Computed values

trigonal Li7Pb2 (P-3m1, trigonal)
functional: r²SCAN
contrast of the reflectance between polarisations at 532 nm: 12 points

RaN4 (Pnma)
functional: r²SCAN
contrast of the reflectance between polarisations at 532 nm: 30 points

hexagonal Li3Ge (P63/mcm, hexagonal)
functional: r²SCAN
contrast of the reflectance between polarisations at 532 nm: 30 points